First-principles data

compound	case	theory	remark	oxygen-17 quadrupolar coupling C_Q [MHz]
amorphous InGaZnO4	O atom (bonded to 1 In and 2 Ga; 3.57 Å from the defect) at an O vacancy holding two H (charge +2; as one H on metal and a hydroxyl; the missing O was bonded to 2 In and 1 Ga; nearest metals Ga at 1.8 Å, In at 2.1 Å, In at 3.0 Å, Ga at 3.7 Å and Ga at 3.7 Å)	HSE06 on r²SCAN geometries	such values missed their lab check; a learned potential made the glass; the sign means little, as η is near 1	3.64